First-principles data

| Crystal | Space group | experimental value | Method | net spin moment [Bohr magnetons per atom] |
|---|---|---|---|---|
| monoclinic Cs$_3$VF$_8$ | #8 | - | r2SCAN+U | 0.00 |
| orthorhombic Ba$_3$Pd$_6$Pb$_5$ | #71 | - | GGA-PBEsol | 0.00 |
| cubic Ti$_3$InN | #221 | - | r2SCAN+rVV10 | 0.00 |
| L21 Co$_2$MnAl | - | saturation moment per atom = 1.01 μB (L2_1 Heusler) | r²SCAN | 1.03 |
| Nb4CoSi | P4/mcc | - | r²SCAN | 0.00 |
| Ca2Pd2Pb | Immm | - | r²SCAN | 0.00 |
| hexagonal LiSnAs | #186 | - | r2SCAN+rVV10 | 0.00 |
| AgCNTe | R3m | - | HSE | 0.00 |
| monoclinic Ag$_2$CdSiSe$_3$S | #7 | - | r²SCAN | 0.00 |
| monoclinic Ti$_3$GeO$_8$ | #10 | - | HSEsol | 0.00 |
| alpha-Mg$_2$SiO$_4$ | - | - | r2SCAN+rVV10 | 0.00 |
| tetragonal CaScBi | #129 | - | r²SCAN | 0.00 |
| Cs$_2$AgSbBr$_6$ double perovskite | - | - | r2SCAN+rVV10 | 0.00 |
| GaSbS3 | Cmc21 | - | HSE06+D3 | 0.00 |
| rhombohedral Li$_2$AgAl$_2$ | #166 | - | r²SCAN | 0.00 |
| monoclinic SrBiSb | #11 | - | r2SCAN+rVV10 | 0.00 |